{"formula": "amorphous In-Ga-Zn-O (In:Ga:Zn = 2:3:1)", "case": "Ga atom (with a share of the trapped electrons; neighbours O at 1.84, 1.96 and 2.15 Å; nearest metal In at 2.84 Å; 1.49 Å from the defect) at an O vacancy (charge 0; the missing O was bonded to 1 In and 2 Ga; nearest metals Ga at 1.5 Å, In at 1.9 Å, Ga at 2.4 Å, Ga at 3.3 Å and Ga at 3.7 Å)", "xc": "r2SCAN ΔSCF", "remark": "not checked against measurements; a learned potential made the glass", "core-level Ga 2p binding-energy shift (relative to its element's mean in the defect-free film) [eV]": -0.59}
{"formula": "reaction Cu(hfac)2(g) + [AlI3]2(g) + 21/2 H2(g) → CuAl(s) + Al(hfac)I2(g) + CH3CCH(g) + C2H4(g) + 2 H2O(g) + 6 HF(g) + 4 HI(g)", "case": "hfac: hexafluoroacetylacetonate", "xc": "ωB97M-V with measured sublimation enthalpies and rev-vdW-DF2's formation energy of the solid", "remark": "this method missed its lab check", "reaction enthalpy at 298 K [eV]": -0.94}
{"formula": "elementary step SiI2N(C(CH3)(NCH3))(CH3)* → SiI2* + Me-amd* on CoSi2(110) with mixed Co/Si termination", "case": "Me-amd: N,N'-dimethylacetamidinate", "xc": "optB88-vdW//rev-vdW-DF2", "remark": "the same calculation in rev-vdW-DF2 missed its lab check", "activation barrier from the adsorbed reactant [eV]": 0.50}
{"formula": "initially bare MgO(100), then modified (O replaced by 2 Cl: 2.8 per nm²)", "case": "recoil ejection of Mg from the surface, kick along the outward normal to the Mg atom, which has 1 Mg-O and 3 Mg-Cl bonds to the surface and lies 0.40 Å below the highest atom, 1.41 nm² cell at 0 K, one trajectory after a recoil of 11.14 eV", "xc": "r2SCAN molecular dynamics", "force pulling the Mg back (at 5.77 fs) [eV/Å]": 1.14, "force pulling the Mg back (at 11.7 fs) [eV/Å]": 2.10, "force pulling the Mg back (at 16.88 fs) [eV/Å]": 3.35, "force pulling the Mg back (at 23.71 fs) [eV/Å]": 4.21, "force pulling the Mg back (at 31.72 fs) [eV/Å]": 3.88, "force pulling the Mg back (at 39.74 fs) [eV/Å]": 2.10}
{"formula": "fluorinated monoclinic HfO2(-111), with 18.3 F per nm²", "case": "ligand transfer F* + Zn(CH3)2 → CH3* + ZnF(CH3), which hands CH3 to a top Hf atom (originally bonded to 5 F and 3 O), 1.31 nm² cell", "xc": "HSE06-D3(BJ)//r2SCAN+rVV10", "remark": "not checked against measurements; the starting site has a lower form; the surface is metastable, as it has a lower form", "energy of the most strongly bound state found (relative to the separated reactants) [eV]": -1.08, "reaction energy (from the most strongly bound state found to the separated products) [eV]": 2.22}
{"formula": "Si0.5Ge0.5(100), with OH on each dimer's Si and H on its Ge, on alternate sides of the row", "case": "band of the torsion of OH bonded to Si (2 modes per cell) at the reacting site after the step O-H* + MoO2Cl2 → O-MoO2Cl* + HCl, 1.2 nm² cell", "xc": "r2SCAN+rVV10", "remark": "one random arrangement of the alloy; the product may have lower forms", "harmonic wavenumber of the band's lowest mode [cm-1]": 406, "harmonic wavenumber of the band's highest mode [cm-1]": 428}
{"formula": "the reaction MoF6* → MoF5* + F* on Si-terminated Mo3Si(110) precovered with 5.9 CH3 per nm²", "case": "1.35 nm² cell", "xc": "harmonic transition-state theory on RPBE//rev-vdW-DF2", "remark": "the layer rearranges into a higher form than its reference, and a lower one may exist; DFT didn't follow the whole path; may be too fast, as any rise to the separated fragments isn't counted", "log10 of the forward rate constant in s⁻¹ (200 °C)": -0.5, "log10 of the forward rate constant in s⁻¹ (300 °C)": 1.6, "log10 of the forward rate constant in s⁻¹ (400 °C)": 3.0}
{"formula": "amorphous In-Zn mixed oxide with a molar In-to-Zn ratio of 2:1", "case": "O atom (of a hydroxyl; neighbours Zn at 2.02 Å (which has 4 O), Zn at 2.09 Å (4 O), In at 2.33 Å (6 O); H at 0.967 Å; 0.97 Å from the defect) at interstitial H (charge +1; as a hydroxyl; nearest metals Zn at 2.4 Å, Zn at 2.5 Å, Zn at 2.5 Å, In at 2.8 Å and Zn at 2.9 Å)", "xc": "HSE06 ΔSCF on r2SCAN geometries", "remark": "a learned potential made the glass; without the cell's charged background, about 0.2 eV higher per unit of positive charge", "core-level O 1s binding-energy shift (relative to its element's mean in the defect-free film) [eV]": 2.03}
{"formula": "low-density a-InGaZnO4 (ρ = 5.24 g/cm³)", "case": "O atom (bonded to 2 In and 2 Zn; 2.57 Å from the defect) at an O vacancy holding one H (charge -1; as H on metal; the missing O was bonded to 2 In and 1 Zn; nearest metals In at 1.5 Å, In at 1.8 Å, Zn at 2.1 Å, Ga at 3.3 Å and Zn at 3.5 Å)", "xc": "r2SCAN", "remark": "not checked against measurements; a learned potential made the glass; it may ionize in a larger cell; metals trap two of the electrons, and in HSE06 such forms are almost never as stable as charge +1; without the cell's charged background, about 0.2 eV higher per unit of positive charge; with the core hole its sign may differ", "initial-state O 1s binding-energy shift (relative to its element's mean in the defect-free film) [eV]": -0.07, "initial-state O 1s binding-energy shift (relative to the same atom without the defect) [eV]": 0.24}
{"formula": "Bi atom dissolved interstitially in amorphous TiSi", "case": "initial guess: largest voids, structure relaxed, mean across sites", "xc": "r2SCAN", "remark": "a learned potential made the glass", "Bader charge of Bi (at the easiest hop's saddle) [e]": -0.60, "Bader volume of Bi (at the easiest hop's saddle) [Å³]": 25.7, "magnetic moment of Bi (at the easiest hop's saddle) [μB]": 0, "distance from Bi to its nearest atom (at the easiest hop's saddle) [Å]": 2.66}
{"formula": "bare TiN(100)", "case": "surface Ti atom (bonded to 5 N, and to O of the adsorbate; 0.1 Å above the adsorbate-free surface's top heavy atom) beside reacted SOCl2 (split into OS (on Ti) and 2 × Cl (on Ti)), coverage 0.86 per nm²", "xc": "r2SCAN on r2SCAN+rVV10 geometries", "remark": "other products may be lower", "Bader charge of Ti (ground state) [e]": 1.99, "Bader charge of Ti (with the core hole, counting its charge) [e]": 1.64}
{"formula": "4H-SiC (P63mc) with Mg on 1.56% of the Si sites (7.6×10²⁰ cm⁻³)", "case": "periodic array of neutral dopants, site beside 4 C (quasi-cubic), at the undoped r2SCAN lattice, site symmetry 3m, no spin-orbit coupling", "xc": "HSE06 on r2SCAN geometries", "remark": "not checked against measurements; another form is close in energy, and other methods may prefer it", "shift on doping of the lowest level into which the valence band edge splits (minority spin) [eV]": -0.081, "spectral weight of the lowest level into which the valence band edge splits (minority spin) [%]": 82, "shift on doping of the second-lowest level into which the valence band edge splits (minority spin) [eV]": 0.875, "spectral weight of the second-lowest level into which the valence band edge splits (minority spin) [%]": 16}
{"formula": "cubic Y2O3", "sg": "Ia-3", "case": "Zn on Y's site, charge 0, spin 1/2, on the Y site with 6 O at a mean 2.28 Å, about C1 symmetry", "xc": "DD-PBE0 on HSE06 geometries", "remark": "a lower, rearranged state exists", "net spin on all the O atoms [electrons]": 1.03, "net spin on all the Y atoms [electrons]": -0.03, "net spin on all the Zn atoms [electrons]": 0.00}
{"formula": "HF on Si-terminated tetragonal MoSi2(112) with 9.7 preadsorbed F atoms per nm²", "case": "1.24 nm² of surface per periodic cell", "xc": "rev-vdW-DF2", "remark": "this method missed its lab check on clean surfaces; the surface itself rearranges; may include a further rebuilding of the surface", "adsorption energy (negative if bound) [eV]": -0.32, "change in adsorption energy from the clean surface (positive if weaker) [eV]": -0.06}
{"formula": "beta-silicon nitride", "case": "C_Si–Hf_Si, spin magnetic moments of 0 and 1 μB in charge states -2 and -3, respectively", "xc": "HISS", "remark": "it has rearranged away from the named sites; such barriers missed their lab check, and real ones can be far lower", "classical capture barrier from the configuration-coordinate curves (electron capture at charge -2) [eV]": 0.08, "Marcus capture barrier (electron capture at charge -2) [eV]": 0.05}
{"formula": "amorphous Ga-Zn mixed oxide with a molar Ga-to-Zn ratio of 2:1", "case": "O atom (bonded to 1 Ga and 2 Zn at 1.82 to 1.93 Å), sample 7, generated by quenching, no defect introduced", "xc": "HSE06 on r2SCAN geometries", "remark": "such values missed their lab check; a learned potential made the glass", "quadrupole coupling C_Q of ¹⁷O [MHz]": 3.30}
{"formula": "purple plague", "sg": "Fm-3m", "case": "vacancy-mediated migration of Sn, substitutional on the Al site, paired with an Al vacancy, chemical potentials limited by the elemental phases or spontaneous vacancy formation, competing compounds neglected", "xc": "r2SCAN", "remark": "this method missed its lab check; diffusion in real samples may be far faster", "activation energy of diffusion with equilibrium vacancies (Au-rich) [eV]": 1.97, "activation energy of diffusion with equilibrium vacancies (Al-rich) [eV]": 2.70}
{"formula": "fluorinated monoclinic ZrO2(001), with 7.5 bridging F per nm²", "case": "recoil ejection of Zr from the surface, kick along the outward normal to the Zr atom, which has 4 Zr-O and 2 Zr-F bonds to the surface and lies 1.14 Å below the highest atom, 1.07 nm² cell at 0 K", "xc": "r2SCAN molecular dynamics", "remark": "not checked against measurements; may be off, as the trajectory didn't conserve energy well; the free atom's calculated spin isn't the real one's; it passes close to another atom; from the kinematics of one elastic head-on hit from behind, so not a sputtering threshold", "minimum He ion energy to give the threshold recoil [eV]": 84.3, "minimum Ne ion energy to give the threshold recoil [eV]": 22.9, "minimum Ar ion energy to give the threshold recoil [eV]": 16.0, "minimum Kr ion energy to give the threshold recoil [eV]": 13.6, "minimum Xe ion energy to give the threshold recoil [eV]": 14.0, "minimum electron energy to give the threshold recoil [keV]": 404}
{"formula": "4H-silicon carbide", "case": "Cl_C–Ga_Si, 4H polytype, charge +1, spin 1/2, on the hexagonal site of C and the hexagonal site of Si, about Cs symmetry, nucleus: Si with 4 C at 1.87 to 1.90 Å, 3.15 Å from the atom with the most spin, mean of 2 alike", "xc": "PBEsol on HSE06 geometries", "remark": "the isotropic part lacks core polarization", "isotropic ²⁹Si hyperfine coupling a [MHz]": -27.0, "axial ²⁹Si hyperfine coupling b (A∥ = a + 2b) [MHz]": -1.41}
{"formula": "reaction TiCpCl3* + H* → TiCl3* + CpH* on Al-terminated γ-TiAl(110) precovered with 6.6 H per nm²", "case": "1.37 nm² of surface per periodic cell", "xc": "optB88-vdW//rev-vdW-DF2", "remark": "the same calculation in rev-vdW-DF2 missed its lab check on clean surfaces' barriers; the layer rearranges into a lower form than its reference; the clean surface's value is doubtful; it binds differently on the clean surface", "energy of the transition state less that on the clean surface, both relative to the gas [eV]": 0.01}
{"formula": "clean Al(111)", "case": "surface Al atom (bonded to 6 Al, and to N of the adsorbate; 0.9 Å above the adsorbate-free surface's top heavy atom) beside intact adsorbed HfCp(NMe2)3, adsorbate coverage of 0.91 per nm²", "xc": "r2SCAN ΔSCF on r2SCAN+rVV10 geometries", "remark": "its lab check passed, but had no case like this", "core-level Al 2p3/2 binding energy (from the Fermi level, calibrated to one measured line) [eV]": 73.09, "core-level Al 2p3/2 binding-energy shift (relative to the substrate's own line) [eV]": 0.44, "initial-state part of the Al 2p3/2 shift (relative to the substrate's own line) [eV]": 0.50, "final-state (screening) part of the Al 2p3/2 shift (relative to the substrate's own line) [eV]": -0.06}
{"formula": "low quartz (silica)", "case": "B_Si–Cu_i, total magnetic moment 1 μB for q = -1 and 0 μB for q = -2, metastable configuration at q = -2", "xc": "HSE06", "remark": "one charge is never the lowest (negative U); such barriers missed their lab check, and real ones can be far lower", "classical capture barrier from the configuration-coordinate curves (electron capture at charge -1) [eV]": 0.01, "Marcus capture barrier (electron capture at charge -1) [eV]": 0.01}
{"formula": "amorphous In-Zn mixed oxide with a molar In-to-Zn ratio of 1:1", "case": "Zn atom (bonded to 4 O; 3.53 Å from the defect) at interstitial H (charge -1; as H on metal; nearest metals In at 1.9 Å, In at 2.0 Å, In at 2.6 Å, In at 3.2 Å and In at 3.5 Å)", "xc": "HSE06 on r2SCAN geometries", "remark": "such values missed their lab check; a learned potential made the glass; usually not the lowest form at this charge", "quadrupole coupling C_Q of ⁶⁷Zn [MHz]": 18.3}
{"formula": "ligand-exchange pathway from TiBr4 + Ga(CH3)3 to Ti(CH3)Br3 + Ga(CH3)2Br in the gas phase", "xc": "transition-state theory with Eckart tunneling on PBE0-D3(BJ)//ωB97X-D3(BJ)", "remark": "not checked against measurements", "log10 of the rate constant in cm³ molecule⁻¹ s⁻¹ (100 °C, high-pressure limit)": -16.7, "log10 of the rate constant in cm³ molecule⁻¹ s⁻¹ (200 °C, high-pressure limit)": -16.4, "log10 of the rate constant in cm³ molecule⁻¹ s⁻¹ (300 °C, high-pressure limit)": -16.2, "log10 of the rate constant in cm³ molecule⁻¹ s⁻¹ (400 °C, high-pressure limit)": -16.0}